{"formula": "Sr2Pd3ZnAl2Ga2", "sg": "I212121", "xc": "r2SCAN+SOC", "remark": "doubtful: it includes the strain energy of another functional's geometry", "formation enthalpy [eV atom⁻¹]": -0.6}
{"formula": "ZrTiN", "sg": "Pmmn", "xc": "rev-vdW-DF2", "remark": "doubtful: it includes the strain energy of another functional's geometry", "formation enthalpy [eV atom⁻¹]": -1.3}